Simulation summary

At the revPBE level, cubic Ni₂VGa intermetallic in Fm3̄m shows a spin moment per Ni atom of 0.00 μB and a spin moment per V atom of 0.00 μB.
At the BLYP level, L21 Ni₂MnGa shows a spin moment per Ni atom of 0.36 μB and a spin moment per Mn atom of 3.37 μB. Measurements on Ni2MnGa (Fm-3m) find an ordered moment of 0.24 μB (L2_1, for Ni, extrapolated to 0 K, polarised neutron scattering) and an ordered moment of 2.74 μB (L2_1, for Mn, extrapolated to 0 K, polarised neutron scattering).